ilmenite MgSnO<sub>3</sub>, neutral O vacancy / r2SCAN with the RPA's correction / RPA-corrected E<sub>f</sub>(V<sub>X</sub>) for the most electronegative element X 4.87 eV
wurtzite-derived Mg<sub>2</sub>PN<sub>3</sub>, neutral N vacancy / r2SCAN with the RPA's correction / RPA-corrected E<sub>f</sub>(V<sub>X</sub>) for the most electronegative element X 4.45 eV